DFT results

crystal, space group, method, B0 [GPa]
Cs₂MgBr₄ (cesium magnesium bromide), I4/mmm, DFT (LDA), 24
Li-Sr-Bi compound LiSrBi, P4/nmm, hybrid DFT (HSE06), 32
Ag₄AlGa₃Te₈ (silver aluminum gallium telluride), P1, PET-OMat-S (machine-learned potential), 32
Mn₄Ru₈SbAs₃, Pm3̄m, MACE-MPA-0 (machine-learned potential), 222
TlInB₂O₆, R3̄, MACE-MPA-0 (machine-learned potential), 132
V-Ir-Al compound VIrAl₂, Fm3̄m, DFT (LDA), 197
La₂TaNbO₈ (lanthanum tantalum niobium oxide), Cm, MACE-MPA-0+D3(BJ) (machine-learned potential), 133
Hg5S2Te3, I-4m2, DFT-PBEsol, 48
cesium iodate, Pmn2₁, SevenNet-0 (machine-learned potential), 17
Fe-Co-Pt-Ni compound FeCoPt₄Ni₄, P4mm, DFT-PBEsol, 246
V₄GeSiN₂, P6̄m2, DFT-PBEsol, 216
Mg-Sc-Pd-Cu compound MgSc₄PdCu₂, R3̄m, DFT-PBEsol, 86
CoAlCl₆ (cobalt aluminum chloride), C2, rVV10, 27
KLi₂Sb (potassium lithium antimonide), Pmmn, AM05, 16
HfZrCSi, P4/mmm, SevenNet-0 (machine-learned potential), 160
Ti8In, I4/mmm, MACE-MPA-0 (machine-learned potential), 114
Rb2TiCl4Br2, I4/mmm, PET-OMat-S (machine-learned potential), 10
Sc₅Bi₄Te (scandium bismuth telluride), I4/m, MACE-MPA-0 (machine-learned potential), 60
Y₂Se₂Te, Immm, DFT (r2SCAN), 43
Pd-Au-Ag compound Pd₆Au₂Ag, C2/m, SevenNet-l3i5 (machine-learned potential), 153
Nb4Mn4Ni4AlGa3, P-43m, PET-OMat-S (machine-learned potential), 184
Li₂TeF₆, P3̄1m, DFT (r2SCAN), 62
IrGaO₄ (iridium gallium oxide), I4₁md, MACE-MPA-0 (machine-learned potential), 189
Ti₂Mo₃Si₃ (titanium molybdenum silicide), Ibam, DFT-PBEsol, 214
Mg₂Cd₃Hg₃Se₂Te₆, P1, PET-MAD-S 1.6+D3(BJ) (machine-learned potential), 41
Ta-Co-Ni compound TaCo₂Ni, I4̄m2, EAM (force field), 218
LaPtInGa2, P4/nmm, DFT-PBEsol, 92
Y-Zn-Al compound Y₃Zn₂Al₃, Cmcm, DFT-PBEsol, 75
Fe-Ir-Ga compound FeIr₃Ga₂, P4/mmm, DFT-PBEsol, 251
VWGe₄ (vanadium tungsten germanide), P4/mmm, SevenNet-l3i5 (machine-learned potential), 137
NaLuRhSb (sodium lutetium rhodium antimonide), Imm2, DFT-PBEsol, 97
Hf₂FeIr₂CoGa₂, P4̄m2, DFT-PBEsol, 213